Simulation summary

1. Al<sub>2</sub>YLuO<sub>6</sub> (space group P4/mmm): PBE hole mass (harmonic mean over directions) 0.750 m_e
2. baddeleyite TiO<sub>2</sub>: PBEsol (remark: doubtful) hole mass (harmonic mean over directions) 2.500 m_e [expt.: TiO2 (anatase, I41/amd): hole mass = 0.8 m_e (298 K)]
3. GaIn<sub>4</sub>P<sub>5</sub> (space group Imm2), -2.4% [001] uniaxial strain: PBEsol hole mass (harmonic mean over directions) 0.143 m_e, energy relative to the unstrained cell 2.707 meV/atom, uniaxial stress, positive in tension -1.427 GPa
4. MoPb<sub>2</sub>O<sub>5</sub> (space group C2/m): r2SCAN hole mass (harmonic mean over directions) 2.036 m_e
5. In<sub>2</sub>Zn<sub>3</sub>Si<sub>3</sub>N<sub>8</sub> (space group Pm), -0.5% [100] uniaxial strain: PBEsol hole mass (harmonic mean over directions) 0.778 m_e, energy relative to the unstrained cell 0.207 meV/atom, uniaxial stress, positive in tension -1.025 GPa
6. c-HfO<sub>2</sub>: r2SCAN hole mass (harmonic mean over directions) 0.716 m_e
7. SbSBr (space group Pnma): PBE+D3(BJ) hole mass (harmonic mean over directions) 0.689 m_e
8. WMoS4 (space group P-6m2), +2% uniaxial strain along [11-20]: optB88-vdW hole mass (harmonic mean over directions) 0.695 m_e, energy relative to the unstrained cell 4.498 meV/atom, uniaxial stress, positive in tension 3.832 GPa
9. AlInSc<sub>3</sub>N<sub>5</sub> (space group R3m), +2% [1-100] uniaxial strain: LDA hole mass (harmonic mean over directions) 0.624 m_e
10. HfZr2SiO8 (space group C2/m): r2SCAN hole mass (harmonic mean over directions) 2.366 m_e
11. CdCl2, sheet: PBEsol (remark: doubtful) hole mass (harmonic mean over directions) 1.207 m_e
12. MoWS<sub>2</sub>Se<sub>2</sub> (space group P3m1), +1.5% (0001) biaxial strain: optB86b-vdW hole mass (harmonic mean over directions) 0.723 m_e
13. Nb<sub>2</sub>MgSr<sub>3</sub>O<sub>9</sub> (space group P-3m1), -0.5% [11-20] uniaxial strain: WC (remark: doubtful) hole mass (harmonic mean over directions) 1.231 m_e
14. Zn<sub>5</sub>HgSe<sub>6</sub> (space group Pm), +2% biaxial strain in (001), no Poisson relaxation: PBEsol hole mass (harmonic mean over directions) 0.155 m_e, energy relative to the unstrained cell 7.689 meV/atom, mean in-plane stress, positive in tension 2.683 GPa
15. GeSiN<sub>2</sub>O (space group P2<sub>1</sub>), +0.75% (100) biaxial strain: PBE (remark: doubtful) hole mass (harmonic mean over directions) 6.914 m_e
16. Mn<sub>2</sub>K<sub>2</sub>RbF<sub>7</sub> (space group I4/mmm), +1.5% biaxial strain in (001), no Poisson relaxation: vdW-DF (remark: not the ground state; doubtful) hole mass (harmonic mean over directions) 1.363 m_e
17. InCdScO<sub>4</sub> (space group Imma), -3% [100] uniaxial strain: r2SCAN (remark: doubtful) hole mass (harmonic mean over directions) 1.339 m_e
18. HgZnS2 (space group Cm), +1.6% biaxial strain in the (001) plane: PBE hole mass (harmonic mean over directions) 0.175 m_e, energy relative to the unstrained cell 2.748 meV/atom, mean in-plane stress, positive in tension 1.216 GPa
19. ZrHfSrBaO<sub>6</sub> (space group R-3m), -2% [1-100] uniaxial strain: PBEsol hole mass (harmonic mean over directions) 1.181 m_e, energy relative to the unstrained cell 4.436 meV/atom, uniaxial stress, positive in tension -4.949 GPa
20. Al3B4N7 (space group Cm), at 6 GPa: LDA hole mass (harmonic mean over directions) 1.101 m_e
21. Ti<sub>2</sub>ScKO<sub>6</sub> (space group Amm2): PBEsol hole mass (harmonic mean over directions) 1.695 m_e
22. Cs<sub>6</sub>OCl<sub>4</sub> (space group R-3c), +2% [0001] uniaxial strain, lateral dimensions fixed: PBEsol (remark: doubtful) hole mass (harmonic mean over directions) 5.470 m_e
23. Cd6S5Se (space group P3m1), -0.8% biaxial strain in the (10-10) plane: GLLB-SC hole mass (harmonic mean over directions) 0.475 m_e
24. Cu<sub>3</sub>AgO<sub>2</sub> (space group Cmce), -1% (001) biaxial strain: r2SCAN hole mass (harmonic mean over directions) 0.526 m_e, energy relative to the unstrained cell 0.427 meV/atom, mean in-plane stress, positive in tension -0.471 GPa
25. Ge<sub>8</sub>SSe<sub>7</sub> (space group Pm), +3% (001) biaxial strain: LAK hole mass (harmonic mean over directions) 0.503 m_e
26. BaCaSn2O6 (space group P4/mmm): mBJ (remark: doubtful) hole mass (harmonic mean over directions) 2.009 m_e
27. ZrMgO<sub>3</sub> (space group Cm), -1.2% (001) biaxial strain: PBE (remark: doubtful) hole mass (harmonic mean over directions) 3.183 m_e
28. AlYN<sub>2</sub> (space group I4<sub>1</sub>/amd): LDA hole mass (harmonic mean over directions) 0.450 m_e
29. SnSi<sub>3</sub>O<sub>8</sub> (space group P3m1), lattice fixed to that of GeSi<sub>3</sub>O<sub>8</sub>: r2SCAN+rVV10 (remark: doubtful) hole mass (harmonic mean over directions) 2.182 m_e
30. Cu<sub>6</sub>S<sub>2</sub>HCl (space group C2): PBE+D4 (remark: doubtful) hole mass (harmonic mean over directions) 1.020 m_e
31. GeSiO<sub>4</sub> (space group P2<sub>1</sub>/c), +1.2% (010) biaxial strain: PBE hole mass (harmonic mean over directions) 1.376 m_e, energy relative to the unstrained cell 3.558 meV/atom, mean in-plane stress, positive in tension 5.440 GPa
32. AlBP<sub>2</sub> (space group P3m1), +2% (0001) biaxial strain: PBE hole mass (harmonic mean over directions) 0.420 m_e